Calculated properties

With rev-vdW-DF2, we obtain for RuF5 adsorbed on Ru/Si-terminated CsCl-type RuSi(110) precovered with 3.1 N(CH3)2 per nm² (0.97 nm² cell) (remark: an adsorbed state may be short-lived) a shortest Ru–Si bond length between adsorbate and surface of 2.31 angstrom, a shortest bond between an Ru atom of the adsorbate and an Ru atom of the surface of 2.77 angstrom, a shortest F–Ru bond length between adsorbate and surface of 2.19 angstrom, a shortest F–Si bond length between adsorbate and surface of 1.77 angstrom and a d_max(Ru-F) within the adsorbate of 2.22 angstrom.